Simulation summary

Ir(111) with adsorbed CH2CHCHCH2 was studied in rev-vdW-DF2 (remark: this method missed its lab check), where its adsorption energy ΔE_ads (exothermic negative) equals -2.43 eV and its E_f (vs. CH4(g), H2(g)) equals 2.34 eV.
Within PBE0-D3(BJ)//ωB97X-D3(BJ), the gas-phase dissociative ionization e⁻ + MoO2FCl → MoO2F + Cl⁺ + 2 e⁻ (remark: not checked against measurements) is found to have a thermodynamic energy threshold E_thr at 0 K of 17.23 eV.
Within rev-vdW-DF2, W(OH)F4* → WOF4* + H* on W(110) is found to have a breaking O-H bond distance at the TS of 1.22 Å, a modulus of the imaginary harmonic frequency of the transition structure on a rigid slab of 1319 1/cm, a net adsorbate charge at the transition state from Bader analysis of -1.40 e and a zero-point energy contribution to the forward activation barrier of -0.17 eV.
The reaction Si-H* + SiMe3(NMe2) → Si-SiMe3* + HNMe2 (ligand exchange on a hydrogen-ended surface) on Si(110) with each top-layer Si atom bearing one H (1.25 nm² surface cell) was studied in r²SCAN+rVV10, where its ZPE contribution to the surface reaction barrier Ea, referenced to the adsorbed reactant equals 0.10 eV, its difference in zero-point energy between the transition state and the separated reactants equals 0.10 eV, its zero-point energy correction to the adsorption energy before reaction equals 0.00 eV and its zero-point correction to ΔE_rxn, from the separated reactants to the separated products equals 0.11 eV.
aqueous-phase Si–O bond scission in the SiO2 cluster model Si(OSiH3)(OH)2-OSiH3 by HO2⁻ without O–O cleavage in the anion (plus 3 explicit H2O, etchant conc. 1 M, proceeding associatively) was studied in B3LYP-D4/C-PCM (remark: this method missed its lab check), where its Gibbs free energy increase at 25 °C between the two points that define the ωB97M-V barrier equals 80.2 kJ/mol.
the gas-phase reaction Ta(vinyl)Cl4 → TaHCl4 + C2H2 was studied in transition-state theory on CCSD(T)//PBE0-D3(BJ) (remark: not checked against measurements; the saddle lies below the separated products), where its decadic logarithm of k∞ in s⁻¹ at a temperature of 200 °C equals -5.4, its decadic logarithm of k∞ in s⁻¹ at a temperature of 300 °C equals -2.1 and its decadic logarithm of k∞ in s⁻¹ at a temperature of 400 °C equals 0.2.
An O atom (bonded to 3 In and 1 Ga; 3.14 Å from the defect) at an O vacancy (charge 0; the missing O was bonded to 3 In and 1 Zn; nearest metals In at 1.7 Å, In at 1.8 Å, In at 2.7 Å, Zn at 2.7 Å and In at 3.6 Å) in In-Ga-Zn oxide (amorphous, 5:1:3 metal atomic ratio) was studied in r²SCAN (remark: not checked against measurements; a learned potential made the glass; with the core hole its sign may differ), where its initial-state ΔBE(O 1s) vs. the O mean in the defect-free film equals 0.01 eV and its O 1s binding energy shift in the initial-state approximation, relative to the same atom without the defect equals 0.04 eV.
The Zn_Sn defect in romarchite (SnO) was studied in r²SCAN+rVV10 with HSE06 band edges (remark: this method missed its lab check), where its only stable charge state q equals 0.00 e.
Within HSE, an O vacancy near the a-Al2O3/c-In2O3(001) (bixbyite) interface (0.0 Å into the bixbyite In2O3 from interface 1, at a site bonded to 1 Al + 2 In, Fermi level at the VBM of bixbyite In2O3, against O2 molecules) (remark: one site in one model; not converged with the cell's size; not checked against measurements) is found to have an E^f (q = +2) of -0.35 eV and an E^f (q = 0) of 4.24 eV.
A P atom (bonded to 5 F, and to O of the surface) of intact adsorbed PF5 on hydroxylated α-Al2O3(0001) (15.3 bridging OH/nm²) (surface coverage 0.73 nm⁻²) was studied in HSE06 ΔSCF on r²SCAN+rVV10 geometries (remark: not checked against measurements; at best metastable, as a reacted form is lower; a bond of the surface opens), where its P 2p3/2 core-level shift with respect to P bound to 5 F atoms in gaseous PF5 equals -3.80 eV.
polar Pca2₁ ZrO2 containing Sm on 6.25% of cation sites together with compensating O-site vacancies on 1.56% of O sites (relaxed lattice parameters and positions (zero stress), one Zr30Sm2O63 SQS, no configurational averaging) was studied in r²SCAN+rVV10, where its average Born effective charge of Sm equals 4.11 e, its average Born effective charge of Zr equals 5.35 e and its average Born effective charge of O equals -2.68 e.
Within optB88-vdW//rev-vdW-DF2, atomic Al adsorbed on Al/Sc-terminated Al3Sc(111) precovered with 16.4 Al per nm² (surface cell area 1.16 nm²) (remark: the same calculation in rev-vdW-DF2 missed its lab check on clean surfaces; the surface itself rearranges; the layer rearranges into a lower form than its reference; an adsorbed state may be short-lived) is found to have a formation energy with solid elemental Al as reference of 0.28 eV and an adsorption energy relative to that on the clean surface (positive = destabilized) of 0.30 eV.
The Bi_Zr defect in polar orthorhombic ZrO2 was studied in r²SCAN, where its QTAIM charge of the Bi atom with the defect in the +1 charge state equals 2.64 e and its QTAIM charge of the Bi atom with the defect in the -1 charge state equals 2.04 e.
The Ge_Mo defect in Mo was studied in GGA-PBEsol (remark: this method missed its lab check), where its Ω_rel equals -1.5 Å3, its dE_f/dε for biaxial strain in the (110) plane, tension positive equals 29 meV/% and its formation energy change per unit tensile strain under [100] uniaxial stress equals 13 meV/%.
A C atom (in C2H6ClSi; bonded to 3 H and Si; one of 2 alike) of reacted SiMe2Cl2 (split into C2H6ClSi (on Al and Ni) and Cl (on Al and Ni)) on bare NiAl(110) (coverage 1.08 per nm²) was studied in RPBE ΔSCF on r²SCAN+rVV10 geometries (remark: not checked against measurements; other products may be lower), where its core-level C 1s binding-energy shift (relative to C bonded to 3 H and Si in gaseous SiMe2Cl2, after adding the adsorbate-free surface's work function) equals -2.05 eV.
gaseous SnBr⁺ (singlet, cation of: tin monobromide) was studied in ωB97X-D3(BJ), where its Sn Hirshfeld charge equals 0.96 e and its Br Hirshfeld charge equals 0.04 e.
heavily doped Si (Fd-3m) with Tl substituting for 1.56% of the host atoms (7.7×10²⁰ cm⁻³) (periodic dopants in charge state q = 0, undoped lattice parameters from r2SCAN, w/o SOC) was studied in r²SCAN (remark: the same calculation in HSE06 missed its lab check), where its calculated ΔEg (undoped host, same hole density, jellium background) equals 0.016 eV, its m*_opt (undoped host + jellium, same hole concentration) equals 0.366 m_e and its unscreened ħω_p (undoped host, same hole concentration in jellium) equals 1.71 eV.
The reaction La(CO)* + 3 Cl* → La vacancy + LaCl3(CO)(g) at a top La atom (originally bonded to 8 Cl) on LaCl3 surface with (10-10) orientation (1.96 nm² surface cell) was studied in HSE06-D3(BJ)//r²SCAN+rVV10 (remark: not checked against measurements), where its E_des(etch product) equals 5.10 eV.
Within HSE06-D3(BJ)//r²SCAN+rVV10, gaseous Ga(C2H5)3 (remark: only r2SCAN+rVV10 has a lab check's verdict) is found to have a dimer formation energy from two monomers per dimer, negative if bound of -0.30 eV.
Within GGA-PBEsol, an Au adatom on bare AlN(10-10) (remark: the same calculation in r2SCAN+rVV10 missed its lab check on barriers) is found to have an Ea for hopping along the fast-diffusion direction of 0.409 eV and an Ed (hopping, second easiest direction) of 0.762 eV.
Within RPBE, off-center N_Ta in TaSi2 [P6222] (remark: not checked against measurements) is found to have a ΔEf relative to the most stable N site (Ta-rich limit set by E_f = 0 for a native defect) of 3.32 eV, a ΔEf relative to the most stable N site (Si-rich limit set by E_f = 0 for a native defect) of 0.00 eV and a formation energy above that of the most favorable N site, for chemical potentials at the middle of their allowed range of 1.02 eV.
Within CCSD(T)//ωB97X-D3(BJ), the gas-phase dissociative ionization e⁻ + SiMe2(SiH3) → SiMe2⁺ + SiH3 + 2 e⁻ (remark: not checked against measurements) is found to have a thermodynamic energy threshold E_thr at 0 K of 10.08 eV.
The B_i defect in α-quartz GeO2 [P3121] was studied in r²SCAN (remark: the guest may have taken a host atom's site), where its d_min(B–O), q = +1 equals 1.35 Å.
A C atom (bonded to O and 2 C) of intact adsorbed hexafluoroacetylacetone (enol) on pristine C54 TiSi2(001) (surface coverage 0.64 nm⁻²) was studied in r²SCAN ΔSCF on r²SCAN+rVV10 geometries (remark: its lab check passed, but had no case like this; the thin slab distorts; the surface is metastable, as it has a lower form), where its C 1s BE (vs. EF, one-point calibration to experiment) equals 286.42 eV.